First-principles data

* Ge(100)-(2×1):H with one H bonded to each Ge of every dimer, gain peak (mostly the symmetric C-H stretch of CH3 bonded to C) in the infrared difference spectrum (after less before, reacting groups only, field normal to the surface, 20 cm-1 line width) of the step Ge-H* + Hf(NEtMe)4 → Ge-Hf(NEtMe)3* + HNEtMe, cell covering 1.3 square nanometres: r²SCAN+rVV10 (remark: the product may have lower forms) harmonic vibrational wavenumber ν̃ 3017 1/cm
* Re₂P (Pnma), r2SCAN-optimized geometry with lattice parameters b < a < c: PBEsol ballistic conductance per unit area across the (111) plane 0.566 ×10¹⁵ S/m²
* arsenic-doped 4H-SiC (P6_3mc) containing 1.0×10²¹ cm⁻³ of substitutional As_Si (2.08% of that sublattice), periodically repeated neutral dopants, k site coordinated by 4 C, r2SCAN lattice constants of the pristine host, site symmetry 3m, no SOC: HSE06 on r²SCAN geometries (remark: this method missed its lab check; another form is close in energy, and other methods may prefer it) Fermi level position above the VBM 3.412 eV, m*_opt (electrons) 0.429 m_e, plasma energy E_p without background dielectric screening 1.80 eV
* the gas-phase dissociative electron attachment e⁻ + NbOCl → NbO⁻ + Cl: ωB97M-V//ωB97X-D3(BJ) (remark: not checked against measurements) thermochemical threshold at 0 K 3.41 eV
* the product complex of the gas-phase reaction WF6 + Si(OSiH3)3 → WF5 + SiF(OSiH3)3, doublet; second reactant: a molecular model of an E′ centre, which is a threefold Si with an unpaired electron; surface modeled: silica: ωB97M-V//ωB97X-D3(BJ) (ωB97X-V for some structures) (remark: not checked against measurements; strong spin-orbit coupling is left out) enthalpy minus the summed enthalpies of the isolated reactants, all at 298 K -310.1 kJ/mol
* hydroxylated wurtzite ZnO(0001) (5.6 bridging OH/nm²), O atom (in C2H5O3Zn; bonded to C and O) of the adsorbed product of the step O-ZnEt* + O3 → O-Zn(OOOEt)* (earlier: ZnEt2 binds at O-H and loses Et as C2H6), surface coverage 0.92 nm⁻²: r²SCAN on r²SCAN+rVV10 geometries (remark: the slab has an unscreened polarization field; the product may have lower forms; less sure, as electrons probably drifted into a level that the hole pulls down) final-state Bader charge of O, including the core-hole charge -0.39 e, Bader electrons gained by the adsorbate upon core-hole creation (overestimates the charge transfer) 0.19
* CpH adsorbed on Si-terminated PtSi(011) (axes b < a < c): optB88-vdW//rev-vdW-DF2 (remark: the same calculation in rev-vdW-DF2 missed its lab check) adsorbate binding energy (negative = attractive) -2.17 eV, formation energy relative to CH₄(g) and H₂(g) 3.80 eV
* SiH₂(CH₃)₂(ads) → SiH₂CH₃(ads) + CH₃(ads) on Cu(111): optB88-vdW//rev-vdW-DF2 (remark: the same calculation in rev-vdW-DF2 missed its lab check; only an estimate, as no saddle converged) E_TS − E_IS, with the adsorbed reactant as initial state 1.03 eV, apparent activation energy relative to the gas-phase reactant 0.61 eV
* beta-Si₃N₄, substitutional Al impurity at the Si site next to H at an interstitial site, lowest-energy configuration for each charge state: HSE06 (remark: not checked against measurements) ΔE_f (q = 0) at a hydrostatic volume change ΔV/V_0 = -1.5% 147 meV, ΔE_f (q = 0) at a hydrostatic volume change ΔV/V_0 = +1.5% -147 meV, formation energy at -2% (001) biaxial strain relative to the unstrained crystal, q = 0 270 meV, formation energy at +2% (001) biaxial strain relative to the unstrained crystal, q = 0 -307 meV, ΔE_form (-1% strain, uniaxial stress ∥ [100], q = 0, most stable orientation) 18 meV, ΔE_form (+1% strain, uniaxial stress ∥ [100], q = 0, most stable orientation) -57 meV
* amorphous In-Ga-Zn oxide (In:Ga:Zn = 2:1:2), Ga atom (bonded to 5 O at 1.84 to 2.12 Å), defect-free, quenched sample 1: HSE06 on r²SCAN geometries (remark: such values missed their lab check; a learned potential made the glass) ⁷¹Ga quadrupolar coupling constant C_Q 18.9 MHz
* gas-phase reaction CH2Cl2 → CH2Cl + Cl: PBE0-D3(BJ) bond-breaking enthalpy at 298 K 325.1 kJ/mol, ΔS of reaction at T = 298 K and p = 1 bar 141 J/(mol K)
* cuprostibite (Cu₂Sb), r²SCAN geometry: HSE06 + Boltzmann transport with a constant mean free path (remark: the same calculation in r2SCAN missed its lab check) apparent carrier density 1/(e·abs(⟨R_H⟩)) at 295 K 4.39 ×10²² cm⁻³, carrier Hall mobility normalised to a mean free path of 1 nm at 295 K 1.20 cm²/(V s)